amorphous InGaZnO4 generated with a cooling rate of 3 K/ps, O atom (bonded to 3 In; 3.74 Å from the defect) at interstitial H (charge -1; as a hydroxyl; nearest metals Zn at 2.3 Å, Ga at 2.3 Å, In at 2.5 Å, Ga at 2.8 Å and In at 2.8 Å); r2SCAN (remark: such values missed their lab check; a learned potential made the glass; it may ionize in a larger cell; metals trap two of the electrons, and in HSE06 such forms are almost never as stable as charge +1); quadrupole coupling C_Q of ¹⁷O 4.34 MHz; field-gradient asymmetry η 0.49